Computed values

r2SCAN+rVV10 with HSE06 band edges gives ferroelectric orthorhombic HfO2(100) on top of cubic BAs(110) an Ev(HfO2) - Ev(BAs) of -3.81 eV and an Ec(HfO2) - Ec(BAs) of 0.48 eV. r2SCAN+rVV10 gives hexagonal Ti2InN(0001)/enargite-type Cu3PSe4(110) (remark: this method failed a lab check: work of separation) an ideal work of separation of 3.85 J/m2.